Computed values

Within MACE-MPA-0 (machine-learned potential), titanium arsenide (space group P-6m2) (remark: without LO-TO splitting) is found to have a highest zone-center phonon of 205 cm-1.
Hf3ZrC2N2 (space group P4mm) was studied in DFT (r2SCAN), where its density of states within about 0.2 eV of the Fermi level equals 0.188 states/eV per atom.
AgMgBi (space group C2/m) was studied in DFT (PBEsol), where its volume equals 23.8 Å³/atom.
stannite Cu2ZnSiTe4 (space group I-42m) (-2.4% biaxial strain in the (100) plane) was studied in HISS+SOC, where its volume equals 26.0 Å³/atom.
Cu2Mg2Ba3As4 (space group P-3m1) was studied in LDA+SOC, where its volume equals 24.3 Å³/atom.
Mg3Cd3S2Se4 (space group P3m1) was studied in B3LYP, where its theoretical band gap equals 2.46 eV.
Within hybrid DFT (HSE06), ordered ZnSe0.5S0.25Te0.25 (space group Cm) is found to have a theoretical band gap of 1.82 eV.
Ni2PtMo (space group I4/mmm) was studied in DFT (r2SCAN), where its resistivity from phonons at 300 K (in the basal plane) equals 13.22 μΩ cm, its resistivity from phonons at 300 K (along c) equals 53.98 μΩ cm, its electron-phonon coupling constant λ equals 0.383 and its electrons' mean free path at 300 K equals 5.277 nm.
GaCo2Ti3 (space group P4/mmm) was studied in MACE-MPA-0 (machine-learned potential), where its bulk modulus equals 145 GPa.
Within SevenNet-0 (machine-learned potential), sodium bisulfide (space group I4/m) (+1.2% biaxial strain in the (001) plane) is found to have an energy relative to the unstrained cell of 0.601 meV/atom and a mean in-plane stress, positive in tension of 0.406 GPa.
ordered Rb0.5Cs0.5NaSe0.5S0.5 (space group Imm2) was studied in MACE-MPA-0 (machine-learned potential), where its lowest optical phonon at the zone centre (negative if imaginary) equals 42.71 cm⁻¹.
ordered Cs1.5Rb0.5AuP (space group Pm) was studied in DFT (LDA), where its volume equals 31.0 Å³/atom.